{"compound": "tetragonal lead titanium oxide", "system": "Cl at an interstitial site (Cl_i)", "method": "DFT-HSE06", "remark": "a lower state may be missing; the guest may have taken a host atom's site; the host's gap is unsure; this method missed its lab check", "(+1/−1) defect level above the top of the valence band [eV]": 1.17, "(+1/−1) defect level below the bottom of the conduction band [eV]": 1.98}
{"compound": "the reaction CH3C(C)CCH2* → CH3C(C)CCH* + H* on Ru(0001)", "method": "r2SCAN+rVV10//rev-vdW-DF2", "remark": "not checked against measurements", "reaction energy for separately adsorbed reactants and products [eV]": -0.39}
{"compound": "WCl5 at the β-Si3N4(0001) surface with F and NH densities of 6.0 and 6.0 per nm²", "system": "coverage 0.67 per nm², intact", "method": "r2SCAN+rVV10", "shortest W-F bond length between adsorbate and surface [angstrom]": 2.36, "shortest H···Cl hydrogen-bond distance (surface N-H donor) [angstrom]": 2.59, "largest W-Cl bond length change upon adsorption [angstrom]": 0.096}
{"compound": "isolated neutral He–Ag diatomic system", "system": "lowest electronic state found, head-on collision, by centre-of-mass energy", "method": "scalar-relativistic Hartree-Fock", "remark": "not checked against measurements", "minimum internuclear distance at a collision energy of 1000 eV [angstrom]": 0.2756, "minimum internuclear distance at a collision energy of 3000 eV [angstrom]": 0.1552}
{"compound": "oxygen vacancy after F addition in the near-interface region of Al2O3 (amorphous) on In2O3(001) (bixbyite)", "system": "1.2 Å into the amorphous Al2O3 from interface 1", "method": "DFT-HSE06", "remark": "one site in one model; a lower structure may be missing; not checked against measurements", "binding energy (positive if bound) relative to interstitial F 5.2 Å into the amorphous Al2O3 (Fermi level at the VBM of bixbyite In2O3) [eV]": 0.60, "binding energy (positive if bound) relative to interstitial F 5.2 Å into the amorphous Al2O3 (Fermi level at mid-gap of bixbyite In2O3) [eV]": 1.95, "binding energy (positive if bound) relative to interstitial F 5.2 Å into the amorphous Al2O3 (Fermi level at the CBM of bixbyite In2O3) [eV]": 1.95}
{"compound": "reaction (Cp)* → CHCHCHCHCH* on Si-terminated PtSi(011) (axes b < a < c)", "method": "rev-vdW-DF2", "dTS(C–C) of the breaking bond [angstrom]": 2.33, "transition-state imaginary-mode wavenumber with immobile slab atoms, sign dropped [cm⁻¹]": 481, "Bader charge on the adsorbate in the transition state (net) [e]": -0.98, "zero-point energy contribution to the forward activation barrier [eV]": -0.10}
{"compound": "AlN (wurtzite), Er content 50% of cation sites", "system": "stress-free, one quasi-random Al24Er24N48 cell", "method": "DFT-PBEsol", "remark": "the same calculation in r2SCAN+rVV10 missed its lab check", "basal-plane high-frequency permittivity ε∞,11, 3 ∥ c": 5.94, "ε∞ parallel to c": 6.20}
{"compound": "amorphous SiO2 with 4.1 OH per nm²", "system": "reaction O-[C6H15Si]* + HfCp(NMe2)3 → O-Hf(C5H5)(NMe2)2* + [C6H15Si]NMe2 (HfCp(NMe2)3 = (cyclopentadienyl)tris(dimethylamido)hafnium) at a full inhibitor layer of butyl(dimethylamino)dimethylsilane (bound by SiMe2(nBu)(NMe2) + H* → SiC6H15* + C2H7N; 2.1 per nm²), less one molecule per cell,, 1.45 nm² cell", "method": "optB88-vdW//r2SCAN+rVV10", "remark": "not checked against measurements; from a constrained structure, not a true saddle; one patch of a glass that a learned potential made; the slab has a lower form", "ETS relative to the separated reactants [eV]": 0.57, "transition-state energy relative to the adsorbed state [eV]": 1.91}
{"compound": "an isolated pair of neutral Na and Rh atoms", "system": "lowest electronic state found, spin-unrestricted", "method": "scalar-relativistic PBE0", "remark": "unlike r2SCAN's", "number of excess majority-spin electrons at a distance of 0.2 Å": 0.00, "number of excess majority-spin electrons at a distance of 0.25 Å": 0.00}
{"compound": "gaseous (CH3)2CCHCCH2", "method": "ωB97M-V//ωB97X-D3(BJ)", "remark": "not checked against measurements", "adiabatic ionisation energy [eV]": 6.51}
{"compound": "aqueous conversion of [Ca(HO2)(H2O)6]⁺ (distorted dodecahedral, singlet, ligand bound by 1 O and 1 OH, protonated at coordinated O) to [Ca(HO2)(H2O)7]⁺ (square antiprismatic, singlet, ligand bound by 1 OH, protonated at coordinated O)", "system": "balanced by liquid water; ligand, in any protonation state: peroxide", "method": "PBE0-D3(BJ)/SMD//B3LYP-D4 with no outer waters", "remark": "not checked against measurements", "standard Gibbs energy change (ΔG°, 25 °C) [kJ mol⁻¹]": 6.3}
{"compound": "clean NiAl(110)", "system": "C atom (bonded to 3 H and C; one of 2 alike) of intact adsorbed acetone, coverage 1.08 per nm²", "method": "r2SCAN ΔSCF on r2SCAN+rVV10 geometries", "remark": "not checked against measurements", "core-level C 1s binding-energy shift (relative to C bonded to 3 H and C in gaseous acetone, after adding the adsorbate-free surface's work function) [eV]": -2.09, "initial-state part of the C 1s shift (relative to C bonded to 3 H and C in gaseous acetone, after adding the adsorbate-free surface's work function) [eV]": 0.43, "final-state (screening) part of the C 1s shift (relative to C bonded to 3 H and C in gaseous acetone, after adding the adsorbate-free surface's work function) [eV]": -2.52}
{"compound": "surface step CH3C(O)2CHC(CH3)O* + O* → CH3C(O)2CHC(CH2)O* + OH* on the (211) face of rhodium", "method": "harmonic transition-state theory on rev-vdW-DF2", "remark": "this method missed its lab check on barriers", "log10 of the forward rate coefficient in s⁻¹ per surface site at 200 °C, for unit coverages of the reactants": 2.8, "log10 of the forward rate coefficient in s⁻¹ per surface site at 300 °C, for unit coverages of the reactants": 4.4, "log10 of the forward rate coefficient in s⁻¹ per surface site at 400 °C, for unit coverages of the reactants": 5.5, "300 °C reverse rate constant per site at unit coverages, log10(k/s⁻¹)": -0.2}
{"compound": "Zn and Si co-doped wurtzite AlN (8.33% and 8.33% of cation sites, respectively)", "system": "(0001) film at -2% biaxial strain, one quasi-random Al40Zn4Si4N48 cell, uniform polarization reversal through the layered hexagonal structure", "method": "HSE06 on r2SCAN+rVV10 geometries", "theoretical energy band gap (at the transition state) [eV]": 4.49}
{"compound": "isolated neutral Al–Fe diatomic system", "system": "lowest electronic state found, spin-unrestricted", "method": "scalar-relativistic r2SCAN", "⟨S²⟩ value at R = 0.45 Å": 0.76, "⟨S²⟩ value at R = 0.5 Å": 0.76, "⟨S²⟩ value at R = 0.6 Å": 0.76, "⟨S²⟩ value at R = 0.7 Å": 0.76, "⟨S²⟩ value at R = 0.8 Å": 0.77, "⟨S²⟩ value at R = 0.9 Å": 0.76}
{"compound": "a free-standing (010) film of 6 cation layers cut from monoclinic (P21/c) Hf0.5Zr0.5O2", "system": "Hf and Zr in alternate planes, with 1 × (O replaced by 2 F) on each face per 27 Å² cell", "method": "HSE06 on r2SCAN+rVV10 geometries", "remark": "not checked against measurements; the k-mesh can miss a band edge", "electron affinity χ referenced to the bulk CBM on the side with the higher vacuum level [eV]": 3.71, "electron affinity measured from the bulk EC to the lower of the two surface vacuum levels [eV]": 3.41}
{"compound": "Fe", "space_group": "Im-3m", "system": "cleavage through a sheet of Pd on Fe sites in the (110) plane, 4.55 Pd per nm² or 1 per 4 primitive cells of the plane, neutral cell, cut between atomic planes 1.97 Å apart", "method": "DFT-PBEsol", "largest local moment μ_max for a cleavage gap opened by 0.25 Å without relaxation [Bohr magnetons]": 2.64, "largest local moment μ_max for a cleavage gap opened by 0.45 Å without relaxation [Bohr magnetons]": 2.70, "largest local moment μ_max for a cleavage gap opened by 0.55 Å without relaxation [Bohr magnetons]": 2.71, "largest local moment μ_max for a cleavage gap opened by 0.65 Å without relaxation [Bohr magnetons]": 2.72, "largest local moment μ_max for a cleavage gap opened by 0.9 Å without relaxation [Bohr magnetons]": 2.74, "largest local moment μ_max for a cleavage gap opened by 1.4 Å without relaxation [Bohr magnetons]": 2.76}
{"compound": "amorphous In-Ga oxide (In:Ga = 2:1)", "system": "O atom (bonded to 3 In and 1 Ga; 3.95 Å from the defect) at an O vacancy (charge +2; the missing O was bonded to 2 In and 2 Ga; nearest metals Ga at 2.2 Å, In at 2.6 Å, In at 2.7 Å, Ga at 2.7 Å and Ga at 3.4 Å)", "method": "DFT-r2SCAN", "remark": "such values missed their lab check; a learned potential made the glass", "¹⁷O quadrupolar coupling constant C_Q [MHz]": -2.65, "electric field gradient asymmetry parameter": 0.22}
{"compound": "gaseous Sc(Me-amd)3", "system": "10 Pa in 100 Pa of N2, Me-amd: N,N'-dimethylacetamidinate", "method": "unimolecular rate theory on ωB97M-V//PBE0-D3(BJ)", "remark": "this method missed its lab check on main-group rates", "upper bound on the total one-step unimolecular decomposition rate constant, as log10(k/s⁻¹), at 100 °C": -20.7, "upper bound on the total one-step unimolecular decomposition rate constant, as log10(k/s⁻¹), at 200 °C": -12.4, "upper bound on the total one-step unimolecular decomposition rate constant, as log10(k/s⁻¹), at 300 °C": -7.0, "upper bound on the total one-step unimolecular decomposition rate constant, as log10(k/s⁻¹), at 400 °C": -3.2, "temperature for an upper-limit total one-step unimolecular decomposition rate of 0.01 s⁻¹ [°C]": 455}
{"compound": "Si (elemental silicon)", "system": "Mn substitutional (MnSi), charge -2, spin 5/2, about Td symmetry, nucleus: Si with 3 Si at 2.33 Å and 1 Mn at 2.43 Å, 2.43 Å from the atom with the most spin, mean of 4 alike", "method": "PBEsol on HSE06 geometries", "remark": "the isotropic part lacks core polarization", "²⁹Si isotropic hyperfine coupling constant [MHz]": 17.6, "b(²⁹Si) (A∥ = a + 2b) [MHz]": -0.52}
{"compound": "alpha-germanium monotelluride", "system": "Cu incorporated on the Ge sublattice (CuGe)", "method": "r2SCAN+rVV10 with HSE06 band edges", "remark": "this method missed its lab check", "most positive stable charge state [e]": 0.00, "lowest charge state that is stable [e]": -1}
{"compound": "amorphous oxide with a metal composition of In:Ga:Zn = 5:1:6", "system": "Zn atom (bonded to 5 O; 3.20 Å from the defect) at interstitial H (charge -1; as H on metal; nearest metals In at 1.8 Å, Zn at 2.2 Å, Zn at 2.5 Å, Zn at 3.2 Å and In at 3.3 Å)", "method": "HSE06 on r2SCAN geometries", "remark": "such values missed their lab check; a learned potential made the glass; usually not the lowest form at this charge", "⁶⁷Zn quadrupolar coupling constant C_Q [MHz]": -22.6}
{"compound": "Pca2₁ HfO2 with 6.25% Al on cation sites, compensated by vacancies on 1.56% of O sites", "system": "(111) film at 0% biaxial strain, one quasi-random Hf30Al2O63 cell, lowest unconstrained path found for polarization reversal in 32 formula units", "method": "HSE06 on r2SCAN+rVV10 geometries", "theoretical energy band gap (at the transition state) [eV]": 5.50}
{"compound": "a-InGaZnO4 (cooling rate 3 K/ps)", "system": "O atom (bonded to 1 In, 1 Ga and 1 Zn; 3.63 Å from the defect) at interstitial H (charge -1; as H on metal; nearest metals Ga at 1.7 Å, Zn at 1.8 Å, Ga at 2.5 Å, In at 2.9 Å and In at 3.2 Å)", "method": "DFT-r2SCAN", "remark": "such values missed their lab check; a learned potential made the glass; usually not the lowest form at this charge", "¹⁷O quadrupolar coupling constant C_Q [MHz]": -4.88, "electric field gradient asymmetry parameter": 0.76}